Within GFN1-xTB (tight binding), hexagonal GaP (P63/mmc) is found to have an elastic Debye temperature of 282.7 K. Experimentally, GaP (F-43m) has a Debye temperature of 446 K (300 K). α-GaF3 was studied in optB88-vdW, where its elastic Debye temperature equals 471.6 K.